DFT results

Compound	Space group	Theory	Remark	ΔH_mix relative to WOs₂Ga (P4/mmm) and WOs₂Sn (P4/mmm) [meV/atom]
GaOs₄SnW₂	P4/mmm, tetragonal	RPA@r2SCAN	doubtful: it includes the strain energy of another functional's geometry	14.81